First-principles data

When monoclinic Lu2RuSn2 [#12] is calculated with r2SCAN meta-GGA, the rigidity modulus is 40 GPa and the modulus of elasticity is 105 GPa.

When inverse perovskite Sr3SnO is calculated with r2SCAN meta-GGA, the E_form is -1.70 eV atom⁻¹.

When monoclinic Lu15Cu16WO48 [#8] is calculated with r2SCAN+U (remark: the magnetic order is undecided), the maximum atomic magnetic moment μ_max is 0.50 μ_B, the Js is 0.04 T and the min(E_non-FM) − EFM is 0.0 meV per magnetic atom.

When orthorhombic WReB [#69] is calculated with r2SCAN meta-GGA, the E_form is -0.24 eV atom⁻¹.